Simulation summary

With HSE06 at r2SCAN's lattice, we obtain for interstitial hydrogen adjacent to a hafnium dopant on a germanium site in alpha-quartz germanium dioxide (charge +1, C1 symmetry) a length of the defect's H-O bond of 1.005 Å and a H···O distance from the defect H atom to the nearest acceptor it points toward of 1.635 Å.